SrMg2H6 [#162], (11-20) plane strained biaxially by -2.25%; GGA-PBEsol; energy difference ΔE with respect to the unstrained lattice: 2.812 meV per atom; average in-plane normal stress (+ tensile, − compressive): -1.496 GPa